DFT results

Compound & Space group & Method & Total infrared intensity [km/mol] & Highest polar longitudinal frequency [cm-1] \\
\hline
ZnIn2SnF6 & R-3 & r2SCAN & 4163 & 367 \\
InSn2Br5 & I4/mcm & r2SCAN+rVV10 and r2SCAN & 1598 & 183 \\
TiO(SO4) (titanyl sulfate) & C2/c & r2SCAN & 11739 & 1326 \\